DFT results

compound; symmetry; case; theory; remark; result
monoclinic Ge4Hf2O15SSn2; Cm; middle pair; DFT-PBEsol; -; "unit-cell edge length a 9.426 Å; b 12.42 Å; c-axis length 10.34 Å; d_min(S–S) 3.073 Å"
tetragonal In3Sr4Zn; P4/mmm; (110) facet, 8.3 Å film; DFT-PBEsol; -; calculated band gap 0.00 eV
NiNb2S4Se2; -; Sb substituting for S (next to 3 Nb) in a sheet, 1 in 12; DFT (r2SCAN); doubtful; work function Φ 5.15 eV
Al5PAsSb3; R3m; -; DFT (r2SCAN); -; orientationally averaged effective hole mass (harmonic average) 0.250 m₀
tetragonal GeMn2Se4; I-42m; (101) facet, 5.1 Å film; DFT-PBEsol; not the ground state; maximum atom-resolved spin moment 4.081 μ_B
Nb3W4Mo4; -; (100) film, about 14 Å thick (on the ordered crystal's own axes), with Co for the outermost W; HISS; doubtful; work function Φ 4.46 eV
monoclinic SSe7Sn3V; Cm; 2D form, 2 layers; rVV10; -; "electronic density of states near the Fermi level (within about 0.2 eV) 0.288 states/eV per atom; spin polarization near the Fermi level 40.41 %; maximum atom-resolved spin moment 0.736 μ_B"
hexagonal CoNiRu2; P-6m2; (11-20) facet, 6.5 Å film; PET-OMat-S (machine-learned potential); -; surface energy σ 2.64 J m⁻²
monoclinic ordered PbGe4Se0.5S1.5Te3; Cm; -; DFT (r2SCAN); -; "orientationally averaged effective hole mass (harmonic average) 0.339 m₀; E_mix (ref. PbGe4S2Te3 and PbGe4Se2Te3, both Cm) 0.536 meV per atom"
ScAlO3 perovskite; Pnma; -; vdW-DF; -; "calculated max. energy gap near EF 4.699 eV; calculated electronic gap between occupied and empty levels 4.699 eV"
lime (CaO); -; Sc incorporated on the Ca sublattice, 12.5% Sc; TASK; doubtful; "total spin magnetic moment of the cell 0.472 μ_B; maximum atom-resolved spin moment 0.242 μ_B"
tetragonal CoGe3La; I4mm; -; PBEsol+DMFT; -; "max. long-lived d moment (PM state) 0.082 μ_B; maximum equal-time d-shell moment 1.369 μ_B; m*/m_band 1.135"
triclinic P2S3SnY6; P-1; neutral S-on-P antisite, 36-atom cell, from the pure elements; optPBE-vdW; doubtful: it includes the strain energy of another functional's geometry; energy of formation -0.80 eV
orthorhombic ordered CdSnAs1.5P0.5; Fmm2; -; SevenNet-0 (machine-learned potential); -; "transverse sound velocity vt of the polycrystalline aggregate 1.652 km/s; Debye temperature from elastic constants 181.4 K"
tetragonal Ca3La4; I4/mmm; -; MACE-MPA-0 (machine-learned potential); -; "elastic stiffness constant C44 21.67 GPa; isotropic Poisson ratio (VRH) 0.227; vL (polycrystal) 3.293 km/s; transverse sound velocity vt of the polycrystalline aggregate 1.957 km/s; Debye temperature from elastic constants 189.8 K"
cubic IrPt3; Pm-3m; -; DFT (r2SCAN); -; formation energy per atom 0.09 eV/atom
RhAl5; I4/mcm; -; DFT (r2SCAN); -; electronic density of states near the Fermi level (within about 0.4 eV) 0.295 states/eV per atom
trigonal CsFeMo2O8; P-3; neutral interstitial Li atom, 36-atom cell; hybrid DFT (HSE06); not the ground state; "calculated max. energy gap near EF 1.848 eV; calculated electronic gap between occupied and empty levels 0.652 eV; total spin magnetic moment of the cell 14 μ_B; maximum atom-resolved spin moment 4.202 μ_B"
Ti2CO; I41/amd; (110) surface, 6.0 Å film; hybrid DFT (HSE06); -; electronic density of states near the Fermi level (within about 0.2 eV) 0.371 states/eV per atom
rhombohedral AsI6KNa2; R3; neutral K vacancy, 40-atom cell, from the pure elements; DFT (r2SCAN); -; energy of formation 4.17 eV
rhombohedral ordered Mg0.5Zn0.5TiPd2; R-3m; neutral Pd-on-Mg antisite, 32-atom cell, from the pure elements; SevenNet-l3i5 (machine-learned potential); -; energy of formation 0.30 eV
Y4ScAg5; P4/mmm; -; r²SCAN+rVV10; -; calculated band gap 0.00 eV
orthorhombic Al2Ru; Fddd; Bi incorporated on the Al sublattice, 1 in 16; rev-vdW-DF2; doubtful: it includes the strain energy of another functional's geometry; energy of substitution 3.97 eV
monoclinic ZnC4H4O4; C2; N incorporated on the C sublattice (3-fold site), 1 in 16; hybrid DFT (HSE06); -; "calculated max. energy gap near EF 3.293 eV; calculated electronic gap between occupied and empty levels 3.293 eV; total spin magnetic moment of the cell 1 μ_B; maximum atom-resolved spin moment 0.340 μ_B"
orthorhombic N2RuZr4; Cmcm; S incorporated on the N sublattice, 1 in 8; MS-B86bl; -; electronic density of states near the Fermi level (within about 0.4 eV) 0.485 states/eV per atom
orthorhombic Al6Hf3Nb3Pd4; Amm2; -; mBEEF; doubtful: it includes the strain energy of another functional's geometry; E_mix (ref. Hf3Pd2Al3 and Nb3Pd2Al3, both P-62m) 10.06 meV per atom
Co2NiCuAl4; Amm2; neutral N interstitial, 32-atom cell; DFT (r2SCAN); -; largest displacement magnitude among host-lattice atoms 0.472 Å
triclinic ordered Zn0.6Cd0.4S0.8Se0.2; P1; -; hybrid DFT (HSE06); -; formation energy per atom -0.84 eV/atom
LaTlI; -; Sc substituting for La in a sheet, 1 in 8; HISS; doubtful; EA 3.70 eV
Ca5GeZn4; -; slab cut parallel to the (110) plane, about 10 Å thick (on the ordered crystal's own axes), with Mg for the outermost Ca; DFT (r2SCAN); -; electronic density of states near the Fermi level (within about 0.2 eV) 0.497 states/eV per atom
monoclinic ordered In0.5Al0.5S; C2; (100) facet, 10.0 Å film; PET-OMat-S (machine-learned potential); -; surface energy σ 0.09 J m⁻²
monoclinic Al12Mo3Ti; Cm; W incorporated on the Mo sublattice (site 1 of 3), 1 in 6; r²SCAN+SOC; doubtful: the average over energy may be far from the value at the Fermi level itself, and can even change the other way; electronic density of states near the Fermi level (within about 0.4 eV) 0.358 states/eV per atom